monoclinic O2Zr, Zr-site Ni, charge +2, spin 1, about C1 symmetry, nucleus: O with 1 Ni at 2.00 Å and 3 Zr at 2.19 to 2.66 Å, 2.93 Å from the atom with the most spin; hybrid DFT (HSE06) (remark: a lower, rearranged state exists); l = 1 component of the spin population in the atom's PAW sphere 0.074 electrons
w-AlN, Al-site Co, charge +1, spin 5/2, about C3v symmetry, nucleus: N with 1 Co at 1.90 Å and 3 Al at 1.92 Å, 1.9 Å from the atom with the most spin, mean of 4 alike; hybrid DFT (HSE06); l = 1 component of the spin population in the atom's PAW sphere 0.255 electrons
HfSiO4 (I41/amd), F on O's site next to Si on Hf's site, charge +2, spin 1/2, about C1 symmetry, nucleus: O with 1 Si at 1.57 Å and 1 Hf at 2.06 Å, 2.55 Å from the atom with the most spin; hybrid DFT (HSE06); l = 1 component of the spin population in the atom's PAW sphere 0.082 electrons
periclase (MgO), Mg-site Na, charge 0, spin 1/2, about Cs symmetry, nucleus: O with 5 Mg at 2.02 to 2.12 Å and 1 Na at 2.21 Å, 3.09 Å from the atom with the most spin, mean of 2 alike; hybrid DFT (HSE06) (remark: HSE06, which gave the structure, may spread the hole too far; its structure isn't quite that of the measured centre); l = 1 component of the spin population in the atom's PAW sphere 0.034 electrons
beta-Ga2O3 (C2/m), Ga-site Sr, charge 0, spin 1/2, on the Ga site with 6 O at a mean 2.00 Å, about C1 symmetry, nucleus: O with 3 Ga at 1.86 to 2.05 Å, 2.38 Å from the atom with the most spin; hybrid DFT (HSE06) (remark: a lower, rearranged state exists); l = 1 component of the spin population in the atom's PAW sphere 0.260 electrons
HfO4Zr (Pc), Hf-site Si neighboring Hf-site Si, polar orthorhombic phase, Hf and Zr in alternate (001) planes, charge +1, spin 1/2, about C1 symmetry, nucleus: O with 1 Si at 1.75 Å and 2 Zr at 2.18 to 2.32 Å, 2.21 Å from the atom with the most spin; hybrid DFT (HSE06) (remark: a lower, rearranged state exists); l = 1 component of the spin population in the atom's PAW sphere 0.207 electrons
alpha-Al2O3 (R-3c), Al-site Zn neighboring Al-site Mg, charge 0, spin 1, about C1 symmetry, nucleus: O with 3 Al at 1.85 to 1.98 Å and 1 Zn at 1.93 Å, 2.89 Å from the atom with the most spin; hybrid DFT (HSE06); l = 1 component of the spin population in the atom's PAW sphere 0.146 electrons
hexagonal GaN, N-site O neighboring Ga-site Fe, charge +1, spin 5/2, about Cs symmetry, nucleus: N with 1 Fe at 1.94 Å and 3 Ga at 1.95 to 1.96 Å, 1.94 Å from the atom with the most spin; hybrid DFT (HSE06); l = 1 component of the spin population in the atom's PAW sphere 0.112 electrons
monoclinic HfO2, Hf-site In neighboring O-site F, charge -1, spin 1/2, on the O site with 3 Hf at a mean 2.08 Å, about C1 symmetry, nucleus: O with 2 Hf at 1.97 to 2.06 Å and 1 In at 2.16 Å, 2.16 Å from the atom with the most spin; hybrid DFT (HSE06) (remark: this charge is never the stable one); l = 1 component of the spin population in the atom's PAW sphere 0.030 electrons
alpha-quartz O2Si (P3_221), Si-site Tc, charge 0, spin 1/2, about C2 symmetry, nucleus: O with 1 Si at 1.62 Å and 1 Tc at 1.86 Å, 1.86 Å from the atom with the most spin, mean of 2 alike; hybrid DFT (HSE06) (remark: the ground state is unsure); l = 1 component of the spin population in the atom's PAW sphere 0.031 electrons
BN (F-43m), C on B's site next to interstitial H, charge +1, spin 1/2, about C3v symmetry, nucleus: N with 1 C at 1.44 Å and 3 B at 1.57 to 1.62 Å, 1.44 Å from the atom with the most spin, mean of 3 alike; hybrid DFT (HSE06); l = 1 component of the spin population in the atom's PAW sphere 0.008 electrons
N2OSi2 (Cmc2_1), Si-site Co, charge +1, spin 3, about C1 symmetry, nucleus: N with 2 Si at 1.75 to 1.76 Å and 1 Co at 1.91 Å, 1.91 Å from the atom with the most spin; hybrid DFT (HSE06); l = 1 component of the spin population in the atom's PAW sphere 0.525 electrons
bixbyite In2O3, O-site N neighboring In-site Ga, charge +2, spin 1/2, on the In site with 6 O at a mean 2.19 Å, about C1 symmetry, nucleus: N with 1 O at 1.36 Å, 1 Ga at 1.92 Å and 1 In at 2.54 Å, part of the defect and with the most spin; hybrid DFT (HSE06); l = 1 component of the spin population in the atom's PAW sphere 0.466 electrons
rutile O2Ti (P4_2/mnm), Ti-site W, charge 0, spin 1, about Cs symmetry, nucleus: O with 3 Ti at 1.88 to 2.03 Å, 2.03 Å from the atom with the most spin; hybrid DFT (HSE06); l = 1 component of the spin population in the atom's PAW sphere -0.007 electrons
alpha-quartz GeO2, O vacancy defect neighboring Ge-site Hf, charge +1, spin 1/2, about C1 symmetry, nucleus: O with 2 Ge at 1.73 to 1.77 Å, 1.77 Å from the atom with the most spin; hybrid DFT (HSE06) (remark: this charge is never the stable one); l = 1 component of the spin population in the atom's PAW sphere 0.056 electrons